First-principles data

[LDA] AgZn2AlS4 (I-42m): hole effective mass mh* harmonically averaged over directions = 0.510 m0, modulus of rigidity (Hill average) = 27.15 GPa, E_VRH = 73.35 GPa, elastic stiffness coefficient c11 = 104.1 GPa, elastic stiffness coefficient c12 = 70.30 GPa, elastic stiffness coefficient c13 = 70.86 GPa